First-principles data

## amorphous Si3N4 (NH2: 4.3 nm⁻², NH: 4.3 nm⁻²), C atom (bonded to 3 H and C; one of 3 alike) of intact adsorbed GaEt3, surface coverage 0.86 nm⁻²
r2SCAN ΔSCF on r2SCAN+rVV10 geometries results
remark: not checked against measurements; one small patch, and a learned potential made the glass; the surface is metastable, as it has a lower form
C 1s core-level shift with respect to C bound to 3 H and one C in gas-phase triethylgallium: -1.67 eV
initial-state part of the C 1s shift (relative to C bonded to 3 H and C in gaseous GaEt3): -0.75 eV
final-state (screening) part of the C 1s shift (relative to C bonded to 3 H and C in gaseous GaEt3): -0.92 eV

## Cu2O(100) slab with 5.6 bridge-bonded OH per nm² (native Cu oxide model), bis(ethylcyclopentadienyl)ruthenium adsorbed, cell footprint 1.43 nm²
transition-state theory on rev-vdW-DF2//r2SCAN+rVV10 results
remark: not checked against measurements
Arrhenius Ea for molecular desorption at 250 °C: 0.77 eV
log10(k_des/s⁻¹) for molecular desorption at 150 °C: 8.5
log10(k_des/s⁻¹) for molecular desorption at 250 °C: 10.3
log10(k_des/s⁻¹) for molecular desorption at 350 °C: 11.5
log10(k_des/s⁻¹) for molecular desorption at 450 °C: 12.3

## gas-phase reaction GaCpMe2 → GaMe2 + Cp
ωB97M(2)//PBE0-D3(BJ) results
remark: not checked against measurements
DH_298 (bond dissociation enthalpy): 299.0 kJ mol⁻¹

## bare (0001)-oriented ruthenium surface, ordered monolayer of the phosphonic acid C4H11O3P (R-PO(OH)2 → RPO3H* + ½ H2, R = butyl), packing density 3.17 molecules/nm², 1 per supercell
rev-vdW-DF2 results
remark: this kind of calculation missed its lab check; such tilts were far too large
θ_tilt of the chains (vs surface normal): 77 degrees

## bare Cu(111), reaction HfCp(NMe2)3 → C11H22HfN3* + H* (by C-H scission; HfCp(NMe2)3 = (cyclopentadienyl)tris(dimethylamido)hafnium) at a full inhibitor layer of methanesulfonic acid (bound by MeSO3H → CH3SO3* + ½ H2; 5.4 per nm²), less one molecule per cell,, 1.48 nm² cell
r2SCAN+rVV10 results
remark: an unconfirmed saddle; the inhibitors move aside, over an unknown barrier; the reference layer relaxed to a lower form
QTAIM charge of the reacting Cu atom at the transition state: 0.08 e
QTAIM charge of the reacting C atom at the transition state: 0.50 e
QTAIM charge of the reacting H atom at the transition state: -0.15 e

## H transfer from adsorbed cyclo[CH2CH2CH2CHCHCH] to the Rh(111) surface to form adsorbed chd, chd: 1,3-cyclohexadiene
r2SCAN+rVV10//rev-vdW-DF2 results
remark: not checked against measurements; the slab's lower magnetic state isn't used
ΔE_rxn (species adsorbed separately): -0.29 eV

## gaseous SiCl4(NHMe2), name: tetrachloro(dimethylamine)silicon
binary-encounter-Bethe (BEB) theory on Hartree-Fock orbitals with an ωB97M-V threshold results
remark: not checked against measurements
Maxwellian EII rate coefficient at kT_e = 2 eV: 3.9e-16 m³/s
Maxwellian EII rate coefficient at kT_e = 3 eV: 3.7e-15 m³/s
Maxwellian EII rate coefficient at kT_e = 5 eV: 2.7e-14 m³/s
Maxwellian EII rate coefficient at kT_e = 10 eV: 1.5e-13 m³/s

## gas-phase ligand-exchange reaction In(CH3)3 + BCl3 → In(CH3)2Cl + BCl2CH3
r2SCAN-D4//ωB97X-D3(BJ) results
remark: not checked against measurements
enthalpy change from reactants to products at 298 K: -106.9 kJ mol⁻¹